[r2SCAN on r2SCAN+rVV10 geometries] hydrogen-free a-SiOC containing 9 at.% carbon (Si42C10O64 cell), reaction Si-C + HF → Si-F + H-C of one molecule with one Si-C bond, for a single site chosen for its low-energy transition state, bond length 1.97 Å, the Si under attack bound to 2 O and 2 C and the departing C to 4 Si, Si–C–Si angles to the bond 84°, 104° and 129° (remark: the same calculation in r2SCAN+rVV10 missed its lab check on reaction energies; the glass is a bond-switching model): reaction energy (from the free gas and the empty glass, negative if favourable) = -0.72 eV
[r2SCAN+rVV10] hydrogenated amorphous silicon carbonitride (SiCN:H) with 39% H (modelled as Si36N22C28H54), one N2 molecule, at one cell's bottleneck, in a ring of 13 Si, 10 C and 3 N atoms, centred 1.78 Å from the nearest atom of the undisturbed glass, closest contact N to H 2.28 Å (remark: not checked against measurements; the glass is a bond-switching model): barrier to permeation (highest point of the easiest path through the glass, relative to the free gas) = 0.48 eV, barrier to diffusion (highest point of the easiest path through the glass, relative to the lowest site) = 0.74 eV, zero-point correction to the barrier to permeation = 0.04 eV
[HSE06] Mo on W's site beside O on Se's site in free-standing monolayer 2H-WSe2 (remark: such values missed their lab check): transition level above valence band (0/-1) = 2.18 eV, transition level below conduction band (0/-1) = -0.10 eV, transition level relative to the vacuum level (0/-1) = -3.30 eV
[ωB97M-V//ωB97X-D3(BJ)] gaseous GeMe2(OMe), name: methoxodimethylgermanium (remark: not checked against measurements): vertical ionization energy = 7.43 eV, adiabatic ionization energy = 6.29 eV, vertical electron affinity = 0.78 eV, adiabatic electron affinity = 1.56 eV, anion vertical detachment energy = 2.07 eV
[HSE06] alpha-quartz SiO2 in P3221, S on O's site, in its lowest form at each charge (remark: not checked against measurements): relaxation volume (charge 0) = 20.0 Å³, slope of the formation energy with tensile biaxial strain in the (001) plane (charge 0) = -78 meV/%, slope of the formation energy with tensile strain under uniaxial stress along [100] (charge 0, minimum over orientations) = -57 meV/%, slope of the formation energy with tensile strain under uniaxial stress along [100] (charge 0, maximum over orientations) = -24 meV/%
[CCSD(T)//ωB97X-D3(BJ)] gas-phase negative ion formation via e⁻ + CFI3 → CI3⁻ + F (remark: not checked against measurements): thermochemical threshold energy at 0 K = 1.69 eV
[HSE06 on r2SCAN geometries] amorphous In-Ga-Zn oxide (In:Ga:Zn = 5:1:3), O atom (neighbours In at 2.13 Å (which has 5 O), In at 2.14 Å (5 O), In at 2.21 Å (6 O), In at 2.24 Å (6 O); 3.0 Å from the defect) at interstitial H (charge -1; as H on metal; nearest metals In at 2.0 Å, In at 2.0 Å, Zn at 2.4 Å, Zn at 2.8 Å and In at 3.6 Å) (remark: such values missed their lab check; a learned potential made the glass; usually not the lowest form at this charge): quadrupole coupling C_Q of ¹⁷O = 2.09 MHz, field-gradient asymmetry η = 0.23
[PBEsol ΔSCF on r2SCAN+rVV10 geometries] uncovered (111) face of rhodium, S atom (bonded to H and C, and to 2 Rh of the surface) of intact adsorbed EtSH, coverage = 1.01/nm2 (remark: not checked against measurements; at best metastable, as a reacted form is lower): core-level S 2p3/2 binding-energy shift (relative to S bonded to H and C in gaseous EtSH, after adding the adsorbate-free surface's work function) = 0.08 eV
[HSE06-D3//r2SCAN+rVV10] SiI4 on Si(100)-(2×1) with each dimer atom capped by a single H, non-dissociative adsorption, θ = 0.85 nm⁻² (remark: not checked against measurements): adsorption energy (negative if bound) = -0.77 eV
[r2SCAN (VASP)] Ge in Fd-3m, substitutional Te on the Ge site at the (111) extrinsic stacking fault, defect charge 0, its bulk site taken as zero (remark: not checked against measurements; the reference site may not be converged; a lower structure may be missing): site energy (1.2 Å from the fault's middle, in cubic stacking) = -0.239 eV, site energy (2.0 Å from the fault's middle, in hexagonal stacking) = -0.184 eV, site energy (4.5 Å from the fault's middle, in hexagonal stacking) = -0.146 eV, site energy (5.3 Å from the fault's middle, in cubic stacking) = -0.240 eV, site energy (8.6 Å from the fault's middle, in cubic stacking) = -0.064 eV
[transition-state theory on r2SCAN+rVV10] a-Ta2O5 with an OH site density of 4.7 sites/nm², MoO2Cl2 adsorbed on a full inhibitor layer of butanethiol (bound by BuSH + OH* → C4H9S* + H2O; 3.1 per nm²), simulation cell cross-section 1.27 nm² (remark: not checked against measurements; one patch of a glass that a learned potential made; the slab has a lower form; with estimated vibrations): Arrhenius activation energy of molecular desorption (400 °C) = 0.97 eV, log10 of the prefactor of molecular desorption in s⁻¹ (400 °C) = 18.8, log10 of the rate constant of molecular desorption in s⁻¹ (250 °C) = 9.5, log10 of the rate constant of molecular desorption in s⁻¹ (400 °C) = 11.6, log10 of the rate constant of molecular desorption in s⁻¹ (550 °C) = 12.9
[r2SCAN] amorphous In-Ga-Zn-O (In:Ga:Zn = 3:1:1), In atom (bonded to 5 O at 2.05 to 2.20 Å), defect-free, melt-quenched sample 2 (remark: such values missed their lab check, which had only other elements; a learned potential made the glass): quadrupole coupling C_Q of ¹¹⁵In = -157 MHz, field-gradient asymmetry η = 0.58
[r2SCAN+rVV10] polar orthorhombic (Pca21) ZrO2 with Ti on 6.25% of the cation sites, (111) film at +1% biaxial strain, one quasi-random Zr30Ti2O64 cell (remark: not checked against measurements): mean static permittivity (at fixed strain) = 28.5, static permittivity normal to the film (at fixed strain) = 27.8, mean optical permittivity = 5.14, static permittivity along the long axis a (at fixed strain) = 23.0, static permittivity along b (at fixed strain) = 30.6, static permittivity along the polar axis c (at fixed strain) = 31.9
[a collision-limit estimate on ωB97M-V//PBE0-D3(BJ) with Lindemann falloff] gas-phase reaction MoCl5 → MoCl4 + Cl (remark: not checked against measurements): log10 of an upper bound on the rate constant in s⁻¹ (300 °C, in 100 Pa of N2) = 0.4
[HSE06 ΔSCF on r2SCAN geometries] low-density a-InGaZnO4 model with ρ = 5.53 g·cm⁻³, In atom (neighbours O at 2.01, 2.02, 2.10 and 2.24 Å; nearest metal Zn at 3.09 Å; 2.17 Å from the defect) at an O vacancy (charge +2; the missing O was bonded to 2 In and 1 Ga; nearest metals In at 2.2 Å, Ga at 2.3 Å, In at 2.4 Å, In at 3.3 Å and Ga at 3.6 Å) (remark: not checked against measurements; a learned potential made the glass; without the cell's charged background, about 0.2 eV higher per unit of positive charge): core-level In 3d binding-energy shift (relative to its element's mean in the defect-free film) = 0.96 eV
[r2SCAN+rVV10] perovskite SrTiO3 with 1 substitutional Ca_Ti and 1 V_O in 8 formula units, minimum-energy configuration among those sampled, fully optimized, P1 symmetry, a ≤ b ≤ c in pseudocubic notation (remark: not checked against measurements; the cell is polar, so this may be a frozen ferroelectric's response; omits the quantum motion that keeps real SrTiO3 non-polar; includes local shifts around the defects): ionic polarization from formal charges = 11.9 μC/cm²
[transition-state theory on r2SCAN+rVV10] bare Co(0001), HfCl4 adsorbed on a full inhibitor layer of butanethiol (bound by BuSH → C4H9S* + ½ H2; 6.1 per nm²), less one molecule per cell,, 1.47 nm² cell (remark: not checked against measurements; with estimated vibrations): log10 of the rate constant of molecular desorption in s⁻¹ (150 °C) = 12.5
[ωB97M-V//ωB97X-D3(BJ)] gas-phase dissociative ionization e⁻ + GaHMe2 → GaMe2 + H⁺ + 2 e⁻ (remark: not checked against measurements): thermochemical threshold energy at 0 K = 16.87 eV
[r2SCAN+rVV10] h-BN-like GaN with 4.17% Nd substitution on the cation sublattice, layers constrained to be planar, no applied stress, one SQS realization with cell contents Ga46Nd2N48 (remark: the same calculation in HSE06 missed its lab check; 4f levels left out): calculated band gap (counting any defect levels) = 1.76 eV
[r2SCAN-D4//ωB97X-D3(BJ)] gas-phase negative ion formation via e⁻ + RuF2 → RuF⁻ + F (remark: not checked against measurements): thermochemical threshold energy at 0 K = 3.99 eV
[harmonic transition-state theory on rev-vdW-DF2] the reaction HCOO* → CO2* + H* on Ir(211) (remark: this method missed its lab check on barriers; a much lower path may exist): log10 of the forward rate constant in s⁻¹ (200 °C) = 2.2, log10 of the forward rate constant in s⁻¹ (300 °C) = 4.1, log10 of the forward rate constant in s⁻¹ (400 °C) = 5.5, log10 of the backward rate constant in s⁻¹ (300 °C, per site at unit coverages) = 3.8
[collision theory for hard spheres 5 Å across] the gas-phase ligand exchange ZnCl2 + AlI3 → ZnClI + AlClI2 (remark: not checked against measurements; no saddle was found, and the real rate may be far lower): log10 of an upper bound on the rate constant in cm³ molecule⁻¹ s⁻¹ (100 °C, high-pressure limit) = -9.7, log10 of an upper bound on the rate constant in cm³ molecule⁻¹ s⁻¹ (200 °C, high-pressure limit) = -9.6, log10 of an upper bound on the rate constant in cm³ molecule⁻¹ s⁻¹ (300 °C, high-pressure limit) = -9.6, log10 of an upper bound on the rate constant in cm³ molecule⁻¹ s⁻¹ (400 °C, high-pressure limit) = -9.5
[RPBE//rev-vdW-DF2] CHCC* → CCC* + H* on the Si-terminated NbSi2(10-12) surface (remark: the surface itself rearranges): activation barrier from the adsorbed reactant = 1.24 eV
[r2SCAN+rVV10//rev-vdW-DF2] reaction Ru(acac)3* → Ru(CH3C(O)CHC(CH2)O)(acac)2* + H* on Ru(0001) precovered with 12.6 Si per nm², 1.59 nm² cell, acac: acetylacetonate (remark: the same calculation in rev-vdW-DF2 missed its lab check on clean surfaces' barriers; the surface itself rearranges; an adsorbed state may be short-lived; the layer has a lower arrangement that the search missed; the barrier may be far too high, as the path may not begin at the reactant's lowest pose; the layer rearranges into a lower form than its reference; the search may have missed a lower arrangement of the layer; only an estimate, as no saddle converged): activation barrier from the adsorbed reactant = 0.08 eV
[PBEsol + Boltzmann transport with a constant mean free path] rock-salt ZrN in Fm-3m, r2SCAN structure (remark: not checked against measurements): transverse orbital magnetoresistance Δρ/ρ (averaged over three axes, with field times mean free path at 100 T nm) = 0.65 %, transverse orbital magnetoresistance Δρ/ρ (averaged over three axes, with field times mean free path at 1000 T nm) = 9.4 %, longitudinal orbital magnetoresistance Δρ/ρ (averaged over three axes, with field times mean free path at 100 T nm) = 0.42 %, longitudinal orbital magnetoresistance Δρ/ρ (averaged over three axes, with field times mean free path at 1000 T nm) = 3.9 %
[harmonic transition-state theory on RPBE//rev-vdW-DF2] reaction of adsorbed H2O with adsorbed Cl to form adsorbed HCl and OH on silicon-terminated RhSi(011) (MnP-type structure with b < a < c): log10 of the backward rate constant in s⁻¹ (300 °C, per site at unit coverages) = 10.0
[r2SCAN + transition-state theory with r2SCAN vibrations] Al2Cu in I4/mcm, Al excess of 0.2 at.% (remark: this method missed its lab check on diffusion in compounds; a lower path may exist): Arrhenius activation energy at 300 °C of the net-transport (not tracer) diffusivity of Al (along c) = 1.27 eV, log10 of the net-transport (not tracer) diffusivity of Al in cm²/s at 100 °C (along c) = -21.8, log10 of the net-transport (not tracer) diffusivity of Al in cm²/s at 300 °C (along c) = -15.9, log10 of the net-transport (not tracer) diffusivity of Al in cm²/s at 400 °C (along c) = -14.2, prefactor of the net-transport (not tracer) diffusivity of Al (along c) = 2e-05 cm²/s, activation volume of the net-transport (not tracer) diffusivity of Al (along c) = 0.34 atomic volumes
[RPBE//rev-vdW-DF2] the reaction SiIN(CH3)2* → N(CH3)2* + SiI* on Si-terminated ZrSi2(021) (axes c < a < b): activation barrier from the adsorbed reactant = 0.54 eV
[rev-vdW-DF2//r2SCAN+rVV10] beta-ZrF4 (100), reaction ZrH3* + F* + H2(g) → ZrH4* + HF(g) at a top Zr atom (originally bonded to 6 F), 1.54 nm^2 surface supercell (remark: not checked against measurements): reaction energy of the ligand's uptake = 2.17 eV
[harmonic transition-state theory on rev-vdW-DF2] elementary step CH3CHNCH3* → CH3CNCH3* + H* at the Ni/Si-terminated (111) surface of NiSi (remark: this method missed its lab check on barriers): log10 of the forward rate constant in s⁻¹ (200 °C) = 7.7, log10 of the forward rate constant in s⁻¹ (300 °C) = 8.7, log10 of the forward rate constant in s⁻¹ (400 °C) = 9.4, log10 of the backward rate constant in s⁻¹ (300 °C, per site at unit coverages) = 6.7, log10 of the reaction probability per collision from the gas (300 °C) = 0.0
[PBEsol] perovskite SrTiO3 with 4 Ca for Sr in 8 formula units, one quasi-random cell, (110) film at +2% biaxial strain, space group P1, pseudocubic axes a ≤ b, single domain at 0 K and fixed strain (remark: the same calculation in r2SCAN+rVV10 missed its lab check; the perovskite cell's tilts and polarity may come from its cation order; for one orientation of the dopants; the cell is polar, so this may be a frozen ferroelectric's response; omits the quantum motion that keeps real SrTiO3 non-polar): mean static permittivity = 104, static permittivity normal to the film = 92.3, static permittivity along a = 147, static permittivity along b = 43.0, static permittivity along c = 122
[PBEsol on HSE06 geometries] cubic GaP, phosphorus–gallium divacancy (Vac_P–Vac_Ga), charge -3, spin 1/2, about Cs symmetry, nucleus: P with 4 Ga at 2.34 to 2.42 Å, 5.77 Å from the atom with the most spin, mean of 2 alike: net spin on the atom (in its Voronoi cell) = 0.034 electrons